Formula; Space group; System; Functional; Remark; Result
BaSrIn₂O₆; Fm-3m, No. 225; -; DFT (PBEsol); -; bulk modulus 113 GPa
AgCuGa₄; P4/mmm, No. 123; -; DFT (r2SCAN); -; DOS near EF (about ±0.4 eV) 0.277 states/eV per atom
ErMnIr4; F-43m; -; DFT (PBEsol); not the ground state; "mass per unit volume 16.62 g/cc; average nearest-neighbour interatomic distance 2.742 Å; cell length a 7.344 Å; average nearest-neighbor distance at the 6-coordinate Ir site 2.596 Å"
BaSi6N8O; Imm2; -3.6% biaxial strain in the (001) plane, other dimensions held; DFT (r2SCAN); -; "average nearest-neighbour interatomic distance 1.721 Å; smallest first-neighbour distance of barium 2.773 Å; distance from Ba to its farthest first-shell neighbor 2.773 Å"
Sr₂Au₃Ge; R-3m, No. 166; -1.5% (0001) biaxial strain; SCAN; -; calculated band-gap energy 0.00 eV
Be2ZnSSe2; Cmc21; -; hybrid DFT (HSE06); -; calculated band-gap energy 4.15 eV
CdHg3STe3; Amm2; +1.6% biaxial strain in the (001) plane; HISS; doubtful: the k-mesh, or the interpolation on it, may be too coarse; "energy difference ΔE with respect to the unstrained lattice 3.252 meV atom⁻¹; average in-plane stress (tensile positive) 0.944 GPa"
In₂Al₄P₃Sb₃; P3m1, No. 156; -2% (11-20) biaxial strain; DFT (r2SCAN); -; "energy difference ΔE with respect to the unstrained lattice 8.566 meV atom⁻¹; average in-plane stress (tensile positive) -2.584 GPa"
Zr₂MoB₆; P6/mmm, No. 191; -; SevenNet-0 (machine-learned potential); -; formation energy per atom -0.82 eV/atom
Heusler Fe₂MnGa; -; -; DFT (PBEsol); not the ground state; atomic volume 11.0 Å3/atom
Ba2Au; R-3m; on the lattice of Ba2Pt; DFT (PBEsol); -; "basal-plane ρe-ph at 300 K 60.69 μΩ cm; c-axis electron-phonon resistivity at 300 K 44.92 μΩ cm; EPC constant λ 0.454; electronic mean free path at T = 300 K 4.164 nm"
GaAl₃N₃P; Amm2, No. 38; at 1.5 GPa; DFT (r2SCAN); without LO-TO splitting; highest phonon wavenumber at q = 0 (without LO–TO splitting) 614 1/cm